According to PBEsol, Mn substituting for Bi (11-fold site) in Au4AgIn3Bi2 (space group P3m1) (1 in 6) has an average distance from the dopant site to its 11 nearest neighbors of 2.796 Å and a change in average atomic volume of -3.120 %.